amorphous SiO2 with 4.1 OH per nm², band of the symmetric Mo-Cl stretch of Cl bonded to Mo (one mode per cell) at the reacting site after the step O-H* + O-MoOCl3* → (O)2MoOCl2* + HCl (earlier: MoOCl4 binds at O-H and loses Cl as HCl), 1.5 nm² cell by rev-vdW-DF2 (remark: one small patch, and a learned potential made the glass; the product may have lower forms) => mean internuclear distance r of the bonds taking part in the stretch 2.313 Å